First-principles data

## Al2CuMo [P4/mmm], neutral Vac_Cu, 32-atom cell
DFT (r2SCAN) results
density of states within about 0.4 eV of the Fermi level: 0.380 states/eV per atom
spin polarisation near the Fermi level: 26.50 %
largest spin moment on one atom: 0.592 μB